{"formula": "TaAu", "sg": "Cmme", "xc": "HSE06 hybrid DFT", "density of states within about 0.2 eV of the Fermi level [states/eV per atom]": 0.585, "mean Fermi velocity [10⁵ m/s]": 5.503}
{"formula": "SnHf5Se12", "sg": "F222", "xc": "PBE0", "volume [Å³ per atom]": 26.3}
{"formula": "CuNCO", "sg": "Cmcm", "xc": "r2SCAN+D4", "remark": "without LO-TO splitting", "highest zone-center phonon [cm⁻¹]": 2156}
{"formula": "AlGa2BN4", "sg": "P3m1", "xc": "DFT (PBEsol)", "bulk modulus [GPa]": 214}
{"formula": "InCu2BSe4", "sg": "I-4", "xc": "DFT-LDA", "computed band gap [eV]": 0.46}
{"formula": "AlGa2P2Sb", "sg": "P3m1", "case": "at 1.5 GPa", "xc": "HSEsol", "computed band gap [eV]": 0.53}
{"formula": "InK2CsCl6", "sg": "R3", "case": "-2% (0001) biaxial strain", "xc": "r2SCAN meta-GGA", "lattice constant a [Å]": 7.563, "lattice constant c [Å]": 20.68, "density [g/cm³]": 2.619, "mean distance to the nearest neighbour [Å]": 2.726, "shortest distance from K to its first shell of neighbours [Å]": 3.023, "longest distance from K to its first shell of neighbours [Å]": 3.218}
{"formula": "PbTi8Ge3", "sg": "Imm2", "case": "at 7.5 GPa", "xc": "DFT (PBEsol)", "remark": "without LO-TO splitting", "highest zone-center phonon [cm⁻¹]": 337}